{"compound": "amorphous SiBCN with 8% H (modelled as Si28B24N54C8H10)", "system": "reaction Si-N + H2 → Si-H + H-N of one molecule with one Si-N bond, lowest found in a search over such bonds", "method": "r2SCAN+rVV10", "remark": "this method missed its lab check on reaction energies; the glass is a bond-switching model; this glass's gap and easiest reactions may be those of defects", "energy change on reaction, starting from the free gas and the gas-free glass (negative when favoured) [eV]": -1.77}
{"compound": "reaction AlH2(EtCp)* → AlH(EtCp)* + H* on Al-terminated RuAl(100)", "method": "r2SCAN+rVV10//rev-vdW-DF2", "remark": "the same calculation in rev-vdW-DF2 missed its lab check", "activation barrier relative to the adsorbed reactant [eV]": 1.29, "ETS relative to the gas-phase reactant [eV]": -1.56}
{"compound": "surface-bound NH on the (0001) facet of ruthenium", "system": "periodic surface cell of 1.02 square nanometres", "method": "r2SCAN+rVV10//rev-vdW-DF2", "average formation energy per adsorbate at a coverage of 13.8 nm⁻², relative to gas-phase NH3 and H2 [eV]": -0.13, "average formation energy per adsorbate at a coverage of 15.7 nm⁻², relative to gas-phase NH3 and H2 [eV]": 0.08}
{"compound": "an isolated pair of neutral Si and Sb atoms", "system": "lowest electronic state found, positive if the Sb end is positive", "method": "scalar-relativistic r2SCAN", "electric dipole moment at an internuclear distance of 0.25 Å [D]": 0.24, "electric dipole moment at an internuclear distance of 0.3 Å [D]": -0.93, "electric dipole moment at an internuclear distance of 0.35 Å [D]": -1.55, "electric dipole moment at an internuclear distance of 0.45 Å [D]": -2.24, "electric dipole moment at an internuclear distance of 0.5 Å [D]": -1.14, "electric dipole moment at an internuclear distance of 0.6 Å [D]": 1.05}
{"compound": "amorphous SiO2 with 4.1 OH per 100 Å² of surface", "system": "tetrakis(ethylmethylamido)hafnium adsorbed on a full inhibitor layer of acetic acid (bound by AcOH + OH* → C2H3O2* + H2O; 3.4 per nm²), less one molecule per cell,, 1.45 nm² periodic slab model", "method": "HSE06-D3(BJ)//r2SCAN+rVV10", "remark": "not checked against measurements; one patch of a glass that a learned potential made; the slab has a lower form", "adsorption energy for molecular (undissociated) adsorption, negative if favourable [eV]": -0.89}
{"compound": "Cu2O(100) with 5.6 bridging OH per nm² (a model of copper's native oxide)", "system": "reaction O-H* + RuCpEt(CO)2 → O-Ru(C5H5)(CO)2* + C2H6 (RuCpEt(CO)2 = dicarbonyl(cyclopentadienyl)(ethyl)ruthenium), 1.43 nm² cell", "method": "optB88-vdW//r2SCAN+rVV10", "remark": "not checked against measurements", "ΔE_rxn (separated reactants → adsorbed products) [eV]": -0.82, "energy of the separated products relative to the separated reactants [eV]": -0.70, "energy required to desorb the gaseous product [eV]": 0.12}
{"compound": "a-InGaZnO4 obtained at a quenching rate of 3 K ps⁻¹", "system": "Zn atom (bonded to 4 O and 1 H; to 4 O without the defect; 1.74 Å from the defect) at an O vacancy holding one H (charge +1; as H on metal; the missing O was bonded to 1 In, 1 Ga and 2 Zn; nearest metals Zn at 1.7 Å, Zn at 1.8 Å, Ga at 2.1 Å, In at 3.0 Å and Zn at 3.2 Å)", "method": "DFT-r2SCAN", "remark": "not checked against measurements; a learned potential made the glass; includes a lasting rearrangement of the glass; without the cell's charged background, about 0.2 eV higher per unit of positive charge; with the core hole its sign may differ", "ΔEB(Zn 1s, initial state) with respect to the pristine-film Zn average [eV]": 0.70, "initial-state Zn 1s core-level shift (CLS) from the same atom's binding energy in the pristine structure [eV]": 0.57}
{"compound": "Cp adsorbed on Rh(111) precovered with 7.9 CO per nm²", "system": "periodic surface cell of 1.01 square nanometres", "method": "optB88-vdW//rev-vdW-DF2", "remark": "the same calculation in rev-vdW-DF2 missed its lab check on clean surfaces", "E_form using CH4 gas and H2 gas as references [eV]": 4.03, "shift in adsorption energy vs. the clean surface (positive if weaker) [eV]": 0.33}
{"compound": "bare β-Ga2O3(010)", "system": "reaction Ga* + H(Me2amd)(g) → Ga(Me2amd)* + H* (on O) (Me2amd = N,N'-dimethylacetamidinate) at a top Ga atom (originally bonded to 3 O), 1.37 nm² cell", "method": "RPBE//r2SCAN+rVV10", "remark": "not checked against measurements; the surface is metastable, as it has a lower form", "ligand-uptake reaction energy [eV]": -2.05}
{"compound": "Rh + Sb system (two neutral atoms in free space)", "system": "lowest state identified, negative values mean the antimony end is negative", "method": "scalar-relativistic r2SCAN", "electric dipole moment at an internuclear distance of 1.4 Å [D]": 1.03, "electric dipole moment at an internuclear distance of 1.5 Å [D]": 0.80, "electric dipole moment at an internuclear distance of 1.6 Å [D]": 0.49, "electric dipole moment at an internuclear distance of 1.8 Å [D]": 0.20, "electric dipole moment at an internuclear distance of 2 Å [D]": 0.04, "electric dipole moment at an internuclear distance of 2.2 Å [D]": -0.16}
{"compound": "Mo(CO)6 on Mo(110) with 9.1 preadsorbed CO per nm²", "system": "periodic surface cell of 1.75 square nanometres", "method": "RPBE//rev-vdW-DF2", "remark": "the same calculation in rev-vdW-DF2 missed its lab check on clean surfaces", "ΔE_ads (negative for stable adsorption) [eV]": 1.01, "shift in adsorption energy vs. the clean surface (positive if weaker) [eV]": 3.06}
{"compound": "β-phase Si3N4(0001) covered by 6.0 OH and 6.0 NH per nm²", "system": "bis(ethylcyclopentadienyl)ruthenium adsorbed on a full inhibitor layer of bis(dimethylamino)dimethylsilane (bound by SiMe2(NMe2)2 + H* → SiC4H12N* + C2H7N; 2.0 per nm²), less one molecule per cell,, 1.50 nm² periodic slab model", "method": "HSE06-D3(BJ)//r2SCAN+rVV10", "remark": "not checked against measurements; the slab has a lower form", "adsorption energy for molecular (undissociated) adsorption, negative if favourable [eV]": -1.22}
{"compound": "process e⁻ + ZrCl4(AsH3) → ZrCl4⁻ + AsH3 (DEA, gas phase)", "method": "PBE0-D3(BJ)//ωB97X-D3(BJ)", "remark": "not checked against measurements", "thermodynamic energy threshold E_thr at 0 K [eV]": -1.25}
{"compound": "Si4O5N2 in the amorphous state", "system": "one Cl2 molecule, guest stationary in the most stable position of one cell, its centre 2.72 Å from the nearest atom of the empty glass, nearest guest–host pair Cl–O at 2.82 Å", "method": "r2SCAN+rVV10", "remark": "a learned potential made the glass; for the intact gas, which may also react with the glass", "total Bader charge of the molecule [e]": 0.01, "bond length of the molecule [Å]": 1.972, "max. atomic displ. (host atoms) [Å]": 0.15, "distortion energy of the glass matrix [eV]": 0.15}
{"compound": "hcp Ru(0001) / Al3-terminated C15 Al2Ca(111) junction", "system": "ordered bottom → top, 4:1 lateral supercell, strained ≤2.2%, close-packed directions in parallel", "method": "DFT-r2SCAN", "remark": "an idealized interface", "net charge per unit area of the bottom Ru from Bader analysis [e/nm²]": -13.1, "net areal Bader charge of the upper Al2Ca layer [e/nm²]": 13.1}
{"compound": "amorphous In-Ga-Zn oxide (In:Ga:Zn = 3:2:1)", "system": "O atom (of a hydroxyl; neighbours Ga at 1.90 Å (which has 4 O), In at 2.21 Å (6 O); H at 0.976 Å; 0.98 Å from the defect) at interstitial H (charge +1; as a hydroxyl; nearest metals Ga at 2.4 Å, Ga at 2.7 Å, In at 2.8 Å, Ga at 3.1 Å and Ga at 3.4 Å)", "method": "HSE06 on r2SCAN geometries", "remark": "such values missed their lab check; a learned potential made the glass", "¹⁷O quadrupole coupling constant (C_Q) [MHz]": 7.24, "electric field gradient asymmetry parameter": 0.68}